Simulation summary

formula & space group & functional & NN Fe–Fe separation [angstrom] & shortest Fe–Pt bond length [angstrom] \\
\hline
Fe2Pt & P63/mmc & r2SCAN & 2.38 & 2.78 \\